| Compound | Case | Functional | Remark | Result |
|---|---|---|---|---|
| Ru(0001) (clean surface) | reaction [C2H3O2]* + MoO2Cl2 → Cl* + [C2H3O2]MoO2Cl* at a full inhibitor layer of acetic acid (bound by AcOH → C2H3O2* + ½ H2; 7.6 per nm²), less one molecule per cell,, at a gas pressure of 10 Pa, in a 1.57 nm² simulation cell | transition-state theory on optB88-vdW//r²SCAN+rVV10 | not checked against measurements; from a constrained structure, not a true saddle; the adsorbed precursor is ionized, so this holds only at about one per cell; the product can fall back, so it assumes a further step that takes 1 s; the top may be a constrained point on the way into the layer; with estimated vibrations | log10 of net reaction events per site per second at 250 °C, disregarding competing reactions -6.5; log10 of net reaction events per site per second at 400 °C, disregarding competing reactions -8.1; log10 of net reaction events per site per second at 550 °C, disregarding competing reactions -9.0 |
| amorphous Al$_{2}$O$_{3}$ with 7.2 OH per 100 Å² of surface | reaction O-H* + WF6 → O-WF5* + HF at a full inhibitor layer of acetic acid (bound by AcOH + OH* → C2H3O2* + H2O; 5.4 per nm²), at a gas pressure of 10 Pa, in a 1.11 nm² simulation cell | transition-state theory on r²SCAN+rVV10 | not checked against measurements; an unconfirmed saddle; one patch of a glass that a learned potential made; the reference layer relaxed to a lower form; the slab has a lower form; with estimated vibrations | log10 of net reaction events per site per second at 250 °C, disregarding competing reactions -19.8; log10 of net reaction events per site per second at 400 °C, disregarding competing reactions -15.5; log10 of net reaction events per site per second at 550 °C, disregarding competing reactions -12.8 |
| gaseous SiMeF3⁺ | doublet, cation of: trifluoro(methyl)silane | ωB97X-D3(BJ) | - | q$_{Hirshfeld}$(Si) 0.83 e; Hirshfeld charge of the methyl ligand 0.45 e; Hirshfeld charge q(F) per atom -0.09 e; Hirshfeld spin population on the Si atom 0.20; methyl Hirshfeld spin population 0.66; Hirshfeld spin population on each F atom 0.05 |
| gas-phase fragmentation of AsF$_{2}$Cl⁺ to Cl⁺ and neutral AsF$_{2}$ | - | ωB97M-V//ωB97X-D3(BJ) | not checked against measurements | ΔE of dissociation at 0 K 5.00 eV |